Q: What does MS-B86bl give for monoclinic Pd2ScMg2 (C2/m, monoclinic)?
A: The mean density of states in a window of roughly ±0.2 eV centred on E_F is 0.487 states/eV per atom.

Task: estimate the r²SCAN-L result for trigonal ordered In0.5Sc1.5NAs (P3m1, trigonal).
Answer: mean density of states in a window of roughly ±0.2 eV centred on E_F 0.503 states/eV per atom

Task: estimate the optB88-vdW result for TiRu2IrAl2 (Cmmm).
Answer: mean density of states in a window of roughly ±0.2 eV centred on E_F 0.401 states/eV per atom

Q: What does r²SCAN+rVV10 give for cubic CuNi4Sc (F-43m, cubic) (at 6 GPa)?
A: The mean density of states in a window of roughly ±0.2 eV centred on E_F is 0.961 states/eV per atom.

Q: What does DFT-PBEsol give for FeCu4S4 (I-42m) (+3% uniaxial strain along [001])?
A: The mean density of states in a window of roughly ±0.2 eV centred on E_F is 0.350 states/eV per atom, the spin polarization near E_F is 86.64 %, the largest atomic spin magnetic moment is 2.913 μB, the energy difference ΔE with respect to the unstrained lattice is 3.112 meV/atom and the uniaxial tensile stress (negative in compression) is 2.096 GPa.

Q: What does vdW-DF-C09 give for tetragonal BiPb2Sr (P4/mmm, tetragonal) (+0.8% biaxial strain in the (110) plane) (remark: doubtful)?
A: The mean density of states in a window of roughly ±0.2 eV centred on E_F is 0.563 states/eV per atom.

Q: What does DFT (LDA) give for NiAgIn4 (P4/mmm) (at 1.5 GPa)?
A: The mean density of states in a window of roughly ±0.2 eV centred on E_F is 0.383 states/eV per atom.

Q: What does DFT-PBEsol give for tetragonal NiPdGe (P4/nmm, tetragonal) (+1.5% uniaxial strain along [110])?
A: The mean density of states in a window of roughly ±0.2 eV centred on E_F is 0.170 states/eV per atom, the energy difference ΔE with respect to the unstrained lattice is 1.931 meV/atom and the uniaxial tensile stress (negative in compression) is 3.040 GPa.

Q: What does LDA (VWN) give for tetragonal PbMgCa (P4/nmm, tetragonal) (at 2 GPa)?
A: The mean density of states in a window of roughly ±0.2 eV centred on E_F is 0.192 states/eV per atom.

Q: What does HSE03 give for AgGaTe2 (R3m) (on the lattice of AgInTe2)?
A: The mean density of states in a window of roughly ±0.2 eV centred on E_F is 0.165 states/eV per atom and the average Fermi velocity is 3.125 10⁵ m/s.

Q: What does DFT (r2SCAN) give for tetragonal Rh2FeTa (P4/mmm, tetragonal) (on the lattice of TaRuRh2)?
A: The mean density of states in a window of roughly ±0.2 eV centred on E_F is 0.551 states/eV per atom, the average Fermi velocity is 4.398 10⁵ m/s, the spin polarization near E_F is -52.50 % and the largest atomic spin magnetic moment is 2.779 μB.

Task: estimate the LAK result for monoclinic Si2GeAl (Cm, monoclinic) (on the lattice of Si2GeSn).
Answer: mean density of states in a window of roughly ±0.2 eV centred on E_F 0.317 states/eV per atom and average Fermi velocity 8.028 10⁵ m/s

Task: estimate the hybrid DFT (HSE06) result for rhombohedral W2Nb5 (R-3m, rhombohedral).
Answer: mean density of states in a window of roughly ±0.2 eV centred on E_F 0.819 states/eV per atom

Task: estimate the MS-PBEl result for cubic InLu3S (Pm-3m, cubic) (on the lattice of Sc3InS).
Answer: mean density of states in a window of roughly ±0.2 eV centred on E_F 0.383 states/eV per atom

Task: estimate the SCAN result for Nb2CSb MAX phase.
Answer: mean density of states in a window of roughly ±0.2 eV centred on E_F 0.527 states/eV per atom

Q: What does MS-B86bl give for rhombohedral Sc2GeS (R-3m, rhombohedral) (on the lattice of Sc2SiS)?
A: The mean density of states in a window of roughly ±0.2 eV centred on E_F is 0.276 states/eV per atom and the average Fermi velocity is 4.808 10⁵ m/s.

Task: estimate the HSE06+D3(BJ) result for MoSbBi (I4/mmm) (+0.5% biaxial strain in the (001) plane).
Answer: mean density of states in a window of roughly ±0.2 eV centred on E_F 0.429 states/eV per atom

Task: estimate the mBEEF result for Hf2ZnN (R-3m).
Answer: mean density of states in a window of roughly ±0.2 eV centred on E_F 0.367 states/eV per atom and average Fermi velocity 4.883 10⁵ m/s

Task: estimate the hybrid DFT (HSE06) result for trigonal ZnSrLiF6 (P312, trigonal) (+1.5% biaxial strain in the (0001) plane).
Answer: mean density of states in a window of roughly ±0.2 eV centred on E_F 0.939 states/eV per atom, energy difference ΔE with respect to the unstrained lattice 1.553 meV/atom and ⟨σ_∥⟩ (tension positive) 1.163 GPa

Q: What does LDA (VWN) give for rhombohedral Zn2PtLa (R3m, rhombohedral)?
A: The mean density of states in a window of roughly ±0.2 eV centred on E_F is 0.615 states/eV per atom and the average Fermi velocity is 4.477 10⁵ m/s.

Task: estimate the hybrid DFT (HSE06) result for tetragonal Sb4AlN5 (I-4m2, tetragonal).
Answer: mean density of states in a window of roughly ±0.2 eV centred on E_F 0.307 states/eV per atom

Task: estimate the AM05 result for tetragonal Ge2C (I-4m2, tetragonal).
Answer: mean density of states in a window of roughly ±0.2 eV centred on E_F 0.031 states/eV per atom

Task: estimate the DFT-PBEsol result for rhombohedral GaHf2N (R3m, rhombohedral) (at 7.5 GPa).
Answer: mean density of states in a window of roughly ±0.2 eV centred on E_F 0.331 states/eV per atom, average Fermi velocity 5.240 10⁵ m/s, unscreened plasma energy averaged over polarisation directions 4.308 eV, basal-plane Drude plasma energy ħω_p 4.701 eV, free-carrier plasma energy in the c direction 3.388 eV and ρ_0λ averaged over transport directions 15.50 10⁻¹⁶ Ω m²

Q: What does OFR2 give for tetragonal GaSrP (P4/nmm, tetragonal) (on the lattice of SrSnP)?
A: The mean density of states in a window of roughly ±0.2 eV centred on E_F is 0.194 states/eV per atom.

Q: What does r²SCAN+SOC give for cubic InZn2Lu (Fm-3m, cubic)?
A: The mean density of states in a window of roughly ±0.2 eV centred on E_F is 0.213 states/eV per atom and the average Fermi velocity is 5.797 10⁵ m/s.

Task: estimate the hybrid DFT (HSE06) result for hexagonal AlCdB4 (P6/mmm, hexagonal).
Answer: mean density of states in a window of roughly ±0.2 eV centred on E_F 0.129 states/eV per atom

Q: What does hybrid DFT (HSE06) give for rhombohedral SnAu (R-3m, rhombohedral)?
A: The mean density of states in a window of roughly ±0.2 eV centred on E_F is 0.373 states/eV per atom and the average Fermi velocity is 15.45 10⁵ m/s.

Task: estimate the DFT-PBEsol result for orthorhombic AlCu3 (Immm, orthorhombic) (on the lattice of Au3Al).
Answer: mean density of states in a window of roughly ±0.2 eV centred on E_F 0.353 states/eV per atom and average Fermi velocity 8.448 10⁵ m/s

Task: estimate the WC result for tetragonal V2WNbGe2 (P4mm, tetragonal).
Answer: mean density of states in a window of roughly ±0.2 eV centred on E_F 0.739 states/eV per atom

Q: What does WC give for rhombohedral CuCaF6 (R-3, rhombohedral) (+1.6% biaxial strain in the (0001) plane, other dimensions held) (remark: doubtful: the average over energy may be far from the value at the Fermi level itself, and can even change the other way)?
A: The mean density of states in a window of roughly ±0.2 eV centred on E_F is 0.661 states/eV per atom.

Q: What does DFT (r2SCAN) give for Ti2CrH2 (I4/mmm)?
A: The mean density of states in a window of roughly ±0.2 eV centred on E_F is 0.610 states/eV per atom.

Q: What does AM05 give for hexagonal ZnZr2N (P6_3/mmc, hexagonal)?
A: The mean density of states in a window of roughly ±0.2 eV centred on E_F is 0.474 states/eV per atom.